First-principles data

Formula  Case  Functional  Remark  Tail-group tilt (from surface normal) [deg]
clean rhodium (111) surface  ordered monolayer of the phosphonic acid C4H11O3P (R-PO(OH)2 → RPO3H* + ½ H2, R = butyl), 4.02 molecules per nm², 1 per cell  rev-vdW-DF2  this kind of calculation missed its lab check; such tilts were far too large  58
bare monoclinic ZrO2(001)  ordered monolayer of the amine C12H27N (R-NH2 → RNH2*, R = dodecyl), 3.73 molecules per nm², 1 per cell  rev-vdW-DF2  this kind of calculation missed its lab check; such tilts were far too large  49
clean gold (111) surface  ordered monolayer of the carboxylic acid C11H5F17O2 (R-COOH → RCOO* + ½ H2, R = 1H,1H,2H,2H-perfluorodecyl), 3.43 molecules per nm², 1 per cell  rev-vdW-DF2  this kind of calculation missed its lab check; such tilts were far too large; without the herringbone reconstruction  36